Calculated properties

[PBE] CuAuSn, thin (001)-oriented layer, ~13 Å thick ({001} of the parent tetragonal lattice), outermost Sn replaced by In: work function = 4.23 eV